| Formula | Case | Functional | Remark | Lower limit of log10 of the uptake rate on oxidised W over that on SiO$_{2}$ at 150 °C | Lower limit of log10 of the uptake rate on oxidised W over that on SiO$_{2}$ at 250 °C | Lower limit of log10 of the uptake rate on oxidised W over that on SiO$_{2}$ at 350 °C | Upper limit of log10 of the uptake rate on oxidised W over that on SiO$_{2}$ at 150 °C | Upper limit of log10 of the uptake rate on oxidised W over that on SiO$_{2}$ at 250 °C | Upper limit of log10 of the uptake rate on oxidised W over that on SiO$_{2}$ at 350 °C |
|---|---|---|---|---|---|---|---|---|---|
| native tungsten oxide, modeled as amorphous WO$_{3}$ with 4.1 OH groups per nm², relative to amorphous SiO$_{2}$ with 4.1 OH groups per nm² | initial uptake of dichlorobis(cyclopentadienyl)hafnium with no inhibitor, precursor gas at 10 Pa | transition-state theory on rev-vdW-DF2//r2SCAN+rVV10 (no better than guessing on published processes) | this method missed its lab check on sticking probabilities; first steps on ideal surfaces, not a film's selectivity; one patch of a glass that a learned potential made; the limits are for a further step that takes 1 s or no time; the reference surface relaxed to a lower form; the slab has a lower form; this approach missed its lab check on selectivity; uptake on SiO2 may be too low; uptake on oxidised W may be too low | 1.0 | 0.9 | 0.9 | 3.4 | 3.1 | 2.8 |